Formula	Space group	Theory	Result
Ba2 Ca1 Sr6	C2/m, monoclinic	DFT (r2SCAN)	plasma frequency 1.90 eV; rms Fermi velocity 3.38 ×10⁵ m/s; resistivity times mean free path 51.4 ×10⁻¹⁶ Ω m²; lowest plasma frequency 1.45 eV; highest plasma frequency 2.22 eV; resistivity times mean free path along best axis 35.9 ×10⁻¹⁶ Ω m²
C5H12CuIN2S	P-1	r2SCAN+rVV10	bulk over shear modulus 1.91; longitudinal sound speed 3.40 km/s; transverse sound speed 1.89 km/s; mean sound speed 2.10 km/s; Debye temperature 283 K; minimum lattice thermal conductivity 0.81 W/(m K)
Ag3 Au4 In1	I4/mmm, tetragonal	DFT (r2SCAN)	permittivity at 633 nm (ε1) -15; permittivity at 633 nm (ε2) 6.4
Sr3In2GeSi	Imm2	DFT (r2SCAN)	electrons per atom (filled shells, In 5s) 1.2; band centre from the Fermi level (filled shells, In 5s) -6.07 eV; electrons per atom (filled shells, In 5p) 2.5; band centre from the Fermi level (filled shells, In 5p) -2.54 eV; electrons per atom (filled shells, Ge 4s) 1.5; band centre from the Fermi level (filled shells, Ge 4s) -8.19 eV
YZnInSe3	Cmcm	r2SCAN+rVV10 shifted to the HSE06 gap	calculated onset above band gap 0.20 eV; onset of direct absorption at 10 per μm 3.10 eV; direct absorption at 589 nm 0.00 per μm; efficiency of an ideal solar cell 0.5 μm thick by direct absorption 13.6 %
Au2 Ge4 Pd2 Sr3	Immm, orthorhombic	DFT (r2SCAN)	calculated band gap with spin-orbit coupling 0.00 eV
La4CoO8	Cmmm	r2SCAN + SOC	orbital moments (spins along b, Co) -0.003 μB; orbital moments (spins along a, Co) 0.029 μB
Ir1 Ni8	I4/mmm, tetragonal	DFT (r2SCAN)	colour CIELAB (L*) 86; colour CIELAB (a*) 2; colour CIELAB (b*) -1; colour CIELAB (C*) 2
NbZn15	P-6m2	DFT (r2SCAN)	plasma frequency 4.64 eV; rms Fermi velocity 5.36 ×10⁵ m/s; resistivity times mean free path 14.2 ×10⁻¹⁶ Ω m²; lowest plasma frequency 3.61 eV; highest plasma frequency 5.08 eV; resistivity times mean free path along best axis 12.3 ×10⁻¹⁶ Ω m²
Co1 Cr1 Mn1 O4	Imma, orthorhombic	r2SCAN+U shifted to the HSE06 gap	refractive index at long wavelengths 2.27; electronic permittivity 5.17; refractive index at 589 nm 2.40; birefringence at long wavelengths 0.016; birefringence at 589 nm 0.033; Abbe number 11
Ge2 Li3 Sc3 Sn1	P-62m, hexagonal	DFT (r2SCAN)	mean interband ε2 from 800 to 2500 nm 16
Au5 Cu1 Zn4	P4/mmm, tetragonal	DFT (r2SCAN)	colour CIELAB (L*) 86; colour CIELAB (a*) 7; colour CIELAB (b*) 5; colour CIELAB (C*) 9
Rb2NpI4Br2	C2/m	r2SCAN+U	energy of formation -1.58 eV per atom
spinel CuRh2S4	Fd-3m	DFT (r2SCAN)	elastic constant (C11) 180 GPa; elastic constant (C12) 90.4 GPa; elastic constant (C44) 31.5 GPa
Rb4InAsCl12	P4/mmm	r2SCAN+rVV10	hole mass (in the ab plane) 1.4 m_e
Ir2 Sb4 Sr3	C2/m, monoclinic	r2SCAN+rVV10	mean Bader basin volume (Sr) 19.7 Å³; mean Bader basin volume (Ir) 25.3 Å³; mean Bader basin volume (Sb) 33.1 Å³